First-principles data

| Crystal | Symmetry | System | Method | Remark | Result | expt. |
|---|---|---|---|---|---|---|
| ordered In0.5Al0.5Sb | P-4m2 | under 8 GPa | GGA-PBE | - | lowest Γ-point phonon frequency excluding acoustic modes (imaginary reported as negative) 34.44 cm^-1 | - |
| Mn1 P1 Te3 | C2/m | biaxially strained by -3% in the (001) plane, cell otherwise fixed | rev-vdW-DF2 | - | net magnetization 0.00 μB/atom | - |
| Bi2 Cr4 Mn1 | I4/mcm | - | GGA-PBE | - | volume 17.2 Å3/atom | - |
| Sn2Ge3Si3 | R3m | - | PET-OMAD-S (machine-learned potential) | - | C44 26.87 GPa | - |
| Nb1 O6 Sc1 Sr2 | Pmm2 | - | GGA-PBE | doubtful: it includes the strain energy of another functional's geometry | formation energy from the elements -3.05 eV atom⁻¹ | - |
| Cr6GaPb | Pm-3 | - | GGA-PBE | - | volume 13.5 Å3/atom | - |
| Mg1 O4 V2 | Cmcm | - | GGA-PBE | - | volumetric mass density 4.688 g cm⁻³; average nearest-neighbor distance 2.006 Å; lattice parameter along the a axis 2.823 Å; cell length b 9.638 Å; lattice parameter c 9.904 Å; minimum distance from V to any other atom 1.966 Å | Mg1 O4 V2 (spinel, Fd-3m): density 4.246 g/cm³ (X-ray density) |
| Cd1 Mn1 Te2 | Cm | - | DFT-LDA | - | net magnetization 0.00 μB/atom | - |